Computed values

HSE06 ΔSCF on r2SCAN+rVV10 geometries gives a surface Al atom (bonded to 2 F and O, and to C of the adsorbate; level with the adsorbate-free surface's top heavy atom) beside reacted InMe3 (split into C2H6In (on F) and CH3 (on Al)) on amorphous Al2O3 bearing 7.2 fluorine atoms per square nanometer (coverage 0.90 per nm²) (remark: its lab check passed, but had no case like this; one small patch, and a learned potential made the glass; the surface is metastable, as it has a lower form; its calibration, in a metal, may not carry over; other products may be lower) an Al 2p3/2 core-electron binding energy (CEBE) from the adsorbate-free substrate's vacuum level on a scale anchored to one measured line of 81.21 eV.